At the PBE level, a Fe-on-Ni substitution in skutterudite NiSb3 (dopant: Fe, 25%) shows a density of states within about 0.4 eV of the Fermi energy of 0.417 states/eV per atom. According to HSE03, cadmium magnesium zinc selenide (CdMg4ZnSe6) (space group P3m1, trigonal) (remark: doubtful: it includes the strain energy of another functional's geometry) has a mixing enthalpy with respect to P3m1 CdZn5Se6 and P3m1 CdMg5Se6 of 5.345 meV/atom. At the PBE level, the neutral O interstitial in intermetallic Cu2Al3 (space group P-3m1, trigonal) (30-atom supercell) shows a density of states within about 0.4 eV of the Fermi energy of 0.255 states/eV per atom. According to PBEsol, the (1 0 0) facet of hafnium cobalt nickel silicide (HfCoNiSi2) (space group I-4m2, tetragonal) (d_slab = 5.5 Å) (remark: doubtful: the cell's symmetry or starting geometry may have kept it from a lower structure) has a density of states within about 0.2 eV of the Fermi energy of 0.998 states/eV per atom. At the vdW-DF-C09 level, the (010) surface of Li4AlTaO6 (space group Amm2) (10.3 Å film) shows an EA of 1.99 eV. At the SevenNet-0 (machine-learned potential) level, calcium magnesium telluride (CaMg3Te8) (space group R-3, rhombohedral) shows an average volume per atom of 31.4 A^3/atom. At the PBE0@PBE level, a neutral P antisite on the In site in CuPt-ordered In0.5Ga0.5P (28-atom supercell) (remark: doubtful) shows a calculated maximum bandgap in the neighbourhood of the Fermi energy of 1.277 eV. Experiment gives undoped In0.5Ga0.5P (CuPt-ordered, R3m) a band gap of 1.85 eV (298 K, ordered alloy, smallest gap observed). At the PBEsol level, B2PN (space group Pmc21) shows an average volume per atom of 8.6 A^3/atom. At the r²SCAN level, the (10-10) facet of CHf2N2Zr (space group P-3m1, trigonal) (d_slab = 8.4 Å) shows a density of states within about 0.2 eV of the Fermi energy of 0.309 states/eV per atom. At the r²SCAN level, the (0 0 1) facet of cotunnite HfO2 (space group Pnma, orthorhombic) (d_slab = 13.0 Å) shows an EA of 3.85 eV. In the lab, HfO2 (phase not stated) shows an electron affinity of 2.5 eV. According to HSE06@PBE, the (11-20) surface of MgHg2S2Se (space group P3m1) (4.3 Å film) has a calculated bandgap energy of 3.11 eV. At the r²SCAN level, the (001) surface of ε-Ti2N (space group P42/mnm) (7.6 Å film) shows a density of states within about 0.2 eV of the Fermi energy of 0.854 states/eV per atom. At the PET-OMat-S (machine-learned potential) level, ordered LiCl0.75Br0.25 (space group C2/m, monoclinic) shows a G_H of 18.44 GPa, a Young's modulus (Voigt–Reuss–Hill average) of 45.59 GPa, a Poisson's ratio (Voigt–Reuss–Hill average) of 0.236, an isotropic aggregate V_P of 4.652 km s⁻¹, a shear sound speed (polycrystalline) of 2.734 km s⁻¹ and a Debye temperature (elastic) of 344.2 K. At the PBE level, the (1 1 0) facet of chalcopyrite CuGaSe2 (d_slab = 5.9 Å) shows an ionization potential of 5.28 eV. At the PBE level, a sheet of GeSSe shows a density of states within about 0.4 eV of the Fermi energy of 0.181 states/eV per atom. According to HSE06@PBE, Ag2CO3 (space group P21/m, monoclinic) has a calculated minimum vertical band gap of 2.595 eV. According to PBE, a Pb-on-Ga substitution in ordered Ga0.5Al0.5N (space group P3m1, trigonal) (1/9 substitution) has a cell parameter a of 3.200 angstrom, a lattice parameter c of 5.222 angstrom, a mean dopant-site bond length (CN = 4) of 2.258 angstrom and a change in cell volume per atom of 3.382 %. At the r²SCAN level, the (001) surface of B33 ZrNi (space group Cmcm) (10.2 Å film) (remark: doubtful: it includes the strain energy of another functional's geometry) shows a γ_surf of 2.04 J/m^2. At the PET-OMat-S (machine-learned potential) level, the (1 0 0) facet of barium copper nickel arsenide (BaCuNiAs2) (space group I-4m2, tetragonal) (d_slab = 4.2 Å) shows a γ_surf of 0.54 J/m^2. At the PBE+D3(BJ) level, ordered SnS1.5Se0.5 (space group Cm, monoclinic) shows a cell parameter a of 13.37 angstrom, a lattice parameter b of 3.707 angstrom, a lattice parameter c of 6.410 angstrom, a density ρ of 4.910 g/cm3, an average nearest-neighbour interatomic distance of 2.602 angstrom and a ∠(a, c) of the conventional cell of 118.5 degrees. At the HSE06@PBE level, the (0 1 0) facet of AsGaInP (space group Pm, monoclinic) (d_slab = 6.1 Å) shows a calculated bandgap energy of 1.09 eV. According to PBE, the (001) surface of MnP-type NiSi (space group Pnma) (8.4 Å film) has a γ_surf of 1.90 J/m^2. At the PET-OMat-S (machine-learned potential) level, Li2Ga2SiGe (space group P-4m2) shows a G_H of 40.94 GPa, a Young's modulus (Voigt–Reuss–Hill average) of 100.5 GPa, a mixing enthalpy with respect to F-43m LiGaSi and F-43m LiGaGe of 2.289 meV/atom, a Poisson's ratio (Voigt–Reuss–Hill average) of 0.227, an isotropic aggregate V_P of 5.359 km s⁻¹ and a shear sound speed (polycrystalline) of 3.186 km s⁻¹. According to vdW-DF-C09, GaAl5PSb3As2 (space group Pm) (remark: doubtful: it includes the strain energy of another functional's geometry) has a formation enthalpy of -0.26 eV/atom.